First-principles data

At the r2SCAN level, tetragonal Ga8RuU2 in No. 123 shows a size of the spin moment per uranium atom with spin-orbit interaction included of 2.05 Bohr magnetons and a size of the spin moment per ruthenium atom with spin-orbit interaction included of 0.19 Bohr magnetons.